Calculated properties

Formula; Space group; Case; Method; Result
SrMgAl4; P6/mmm; (10-10) surface, 4.0 Å film; DFT-r2SCAN; γ_surf 1.0 J/m²
Cd₃Hg₂S₃Se₂ (100) surface; C2; thickness t = 18.8 Å; DFT (LDA); electron affinity 5.5 eV